Calculated properties

We ran r2SCAN+U on the rubidium mercury iron fluoride RbHg$_2$FeF$_8$ [P$\bar{1}$, #2] and found that its size of the spin moment per iron atom with spin-orbit interaction included is 4.04 μB.
When the Y-Sc-In-Al compound YScInAl [F$\bar{4}$3m, #216] is calculated with r2SCAN meta-GGA, the V/N is 22.9 Å³ per atom.